Computed values

[PBE0@PBE] tungsten molybdenum telluride (WMoTe4) [P-6m2, No. 187], -1.5% isotropic strain within the (0001) plane: computed band gap = 1.70 eV
[PBEsol] cesium rhodium silver carbide (Cs4RhAgC4) [P-3m1, No. 164]: computed band gap = 0.98 eV
[MS2] GaN [P63/mmc]: computed band gap = 1.61 eV; vs measured: GaN (hexagonal, P63mc): band gap 3.4 eV
[revPBE] nickel arsenide (NiAs) [F-43m, No. 216]: computed band gap = 0.00 eV; vs measured: NiAs (niccolite, P63/mmc): band gap 0 eV (metallic, no gap)
[WC] aluminum tungsten nitride (AlWN2) [P6_3/mmc, No. 194]: computed band gap = 0.00 eV
[PBE] Mn2LiN2F2 [Cm, No. 8] (remark: not the ground state; doubtful): computed band gap = 0.19 eV
[PBE] indium gallium aluminum antimonide (InGaAlSb3) [Imm2, No. 44]: computed band gap = 0.25 eV
[HSE06] Ge2SSe, two-dimensional crystal, +4% uniaxial strain along the shortest lattice vector, other dimensions fixed: computed band gap = 1.65 eV